PET-OMAD-S (machine-learned potential) run on SrCaAuZn (space group Amm2), (010)-oriented surface, t_film = 8.6 Å finished: surface formation energy = 0.58 J/m2